DFT results

* AgPdZn2 [P4/mmm]: MS-B86bl calculated E$_g$ 0.0 eV
* TlAlCl$_2$F$_4$ [#12]: hybrid DFT (HSE06) calculated E$_g$ 2.9 eV
* Ba$_3$RaF$_8$ [#221]: hybrid DFT (HSE06) calculated E$_g$ 8.3 eV
* Ga$_6$Se$_5$S [#156], at 6 GPa: evGW@r2SCAN calculated E$_g$ 1.7 eV
* Ni$_2$AgSn$_2$ [#156]: hybrid DFT (HSE06) calculated E$_g$ 0.0 eV
* B1 yttrium(III) nitride: GW (G0W0@HSE06) calculated E$_g$ 1.1 eV; vs lab value: band gap 1.5 eV
* Sc$_2$InN [#12]: HISS calculated E$_g$ 0.0 eV
* SnSiGe$_4$N$_8$ [#6]: hybrid DFT (HSE06) calculated E$_g$ 3.4 eV
* ordered InP$_{0.5}$As$_{0.5}$ [#12]: TPSSh calculated E$_g$ 0.8 eV
* Hf$_3$Se$_2$ [#139], uniaxial strain ε = +1.5% along [110]: rVV10 calculated E$_g$ 0.0 eV
* ordered ScTe$_{0.5}$Se$_{1.5}$ [#1]: DFT (PBEsol) calculated E$_g$ 0.0 eV
* ordered W$_{0.5}$Mo$_{0.5}$O$_2$ [#160]: rVV10 calculated E$_g$ 0.3 eV
* RbBe$_2$F$_5$ [#5], strained +3% in shear between [010] and [100]: hybrid DFT (HSE06) calculated E$_g$ 9.6 eV
* MoPt$_2$Au$_2$ [#164], uniaxial strain ε = +1% along [1-100]: vdW-DF3-opt1 calculated E$_g$ 0.0 eV
* KTlLi$_3$I$_5$ [#8]: revPBE0 calculated E$_g$ 5.2 eV
* Au$_2$SiSe$_3$ [#36], constrained to the Au$_2$SiS$_3$ lattice: HSE06+D3 calculated E$_g$ 1.7 eV
* In$_5$Sb$_3$Te$_3$ [#25]: sX-LDA calculated E$_g$ 0.2 eV
* D03 Fe3Ga [Fm-3m], at 4 GPa: HISS calculated E$_g$ 0.0 eV
* Zr$_3$GeO$_8$ [#121], strained +0.75% in shear between [001] and [110]: HISS calculated E$_g$ 6.6 eV
* AlZn2SbSO5 [P1], on the lattice of ScZn2SbSO5: PBE0 calculated E$_g$ 2.4 eV
* MgAg$_2$SnS$_4$ [#82]: LAK calculated E$_g$ 1.6 eV
* RhAl$_7$ [#123]: hybrid DFT (HSE06) calculated E$_g$ 0.0 eV
* BeInAlTe$_4$ [#82]: DD-r2SCANH calculated E$_g$ 1.7 eV
* NaLiAu$_2$Pb$_2$Te$_4$ [#3], uniaxial strain ε = -3% along [100]: hybrid DFT (HSE06) calculated E$_g$ 1.2 eV
* ordered In$_{0.25}$Al$_{0.75}$As [#156]: hybrid DFT (HSE06) calculated E$_g$ 1.8 eV
* Al$_2$Te$_4$Se [#87]: r2SCANh calculated E$_g$ 1.7 eV
* ordered Sc$_{0.5}$Al$_{0.5}$N [#123], at 6 GPa: DFT (r2SCAN) calculated E$_g$ 1.1 eV
* AuCoS$_2$ [#194]: DFT (r2SCAN) calculated E$_g$ 0.5 eV
* TaMoCoPt [#47]: hybrid DFT (HSE06) calculated E$_g$ 0.0 eV
* CsBe$_4$P$_3$ [#123], at 16 GPa: DFT-LDA calculated E$_g$ 0.2 eV
* Al$_3$BP$_4$ [#160]: LDA+SOC calculated E$_g$ 1.1 eV
* 15R-zinc(II) sulfide [#160], uniaxial strain ε = +3.6% along [11-20]: hybrid DFT (HSE06) calculated E$_g$ 3.3 eV; vs lab value: unstrained ZnS (β (cubic)): band gap 3.6 eV (direct)